{"formula": "OsCa₃NaO₆", "sg": "#167", "xc": "r2SCAN", "maximum sphere-projected spin moment [Bohr magnetons]": 1.34, "mean spin splitting ⟨ΔEs⟩ of the filled bands (topmost 1 eV) [eV]": 0.008, "mean spin splitting ⟨ΔEs⟩ of the empty bands (lowest 1 eV) [eV]": 0.010, "relative energy of the lowest-lying non-altermagnetic spin structure (lowest altermagnet taken as zero) [meV per magnetic atom]": 15}